First-principles data

## a-In–Ga–Zn–O with cation ratio In:Ga:Zn = 2:1:1, O atom (bonded to 3 In; 1.53 Å from the defect) at interstitial H (charge +1; as a hydroxyl; nearest metals Zn at 2.4 Å, Ga at 2.5 Å, In at 2.6 Å, In at 2.7 Å and In at 2.7 Å)
r2SCAN results
remark: such values missed their lab check; a learned potential made the glass
quadrupole coupling C_Q of ¹⁷O: 3.52 MHz
field-gradient asymmetry η: 0.59